First-principles data

| crystal | symmetry | system | functional | remark | result |
|---|---|---|---|---|---|
| (10-10)-oriented 2H-aluminium phosphide surface | - | 13.4 Å film | DFT-r2SCAN | - | mean distance to the nearest neighbour 2.328 Å; distance between the film's outermost nuclei 11.51 Å; shortest distance between two atoms 2.241 Å |
| Ga2AlBN2As2 | Pm | - | DFT-PBEsol | - | density 5.055 g/cm³; mean distance to the nearest neighbour 1.888 Å; mean distance from Al to its nearest neighbour 1.863 Å; mean distance from B to its nearest neighbour 1.562 Å |
| protactinium nitride | Fm-3m | neutral C interstitial defect, 32-atom cell | DFT-r2SCAN | - | density of states within about 0.4 eV of the Fermi level 0.702 states/eV per atom |
| Tl2SnF6 | P-3m1 | - | DFT-PBE | - | formation energy -2.25 eV/atom |
| germanium monosulfide | R3m | - | DFT-PBEsol | - | lattice constant a 3.759 Å; lattice constant c 9.415 Å |
| Zn2Cd2S3Se | Cm | - | PET-OMAD-S (machine-learned potential) | - | bulk modulus 63 GPa |
| Cs2H4AsPO8 | Pm | - | DFT-PBEsol | doubtful | hole mass (harmonic mean over directions) 5.438 m_e |
| TiWCP | R3m | Cl substituting for P, 1 in 7 | r2SCAN+SOC | - | density of states within about 0.4 eV of the Fermi level 0.445 states/eV per atom |
| Ge4TeSe3 | R3m | - | DFT-PBEsol | - | elastic constant C44 33.78 GPa; highest zone-centre vibration of the computed cell 143.0 cm⁻¹; Poisson's ratio (Hill average) 0.237; longitudinal speed of sound in a polycrystal 3.839 km/s; transverse speed of sound in a polycrystal 2.254 km/s; elastic Debye temperature 258.1 K |
| Ba4SnPbO8 | Cmmm | - | DFT-r2SCAN | - | electron effective mass 0.48 m_e |
| (100)-oriented MnP-type chromium monophosphide surface | - | 10.6 Å film | DFT-PBE | doubtful: it includes the strain energy of another functional's geometry | surface energy 2.54 J/m2 |
| InAs | - | (110) film, about 9 Å thick, with N for the outermost As | PBE0@PBE | - | calculated band gap 0.66 eV |